DFT results

Compound	Symmetry	Functional	Mean interband ε2 from 800 to 2500 nm
CeCu2Al5	Immm	DFT (r2SCAN)	41
CoPt2	Cmcm	DFT (r2SCAN)	62